According to r²SCAN shifted to the HSE06 gap, Ca4AcO(BO3)3 (space group Cm, No. 8) has an onset of direct absorption at 1 per μm of 6.69 eV, a computed onset above band gap of 0.88 eV, an onset of direct absorption at 10 per μm of 7.23 eV, a direct absorption at 589 nm of 0.00 per μm and an efficiency of an ideal solar cell 0.5 μm thick by direct absorption of 0.0 %.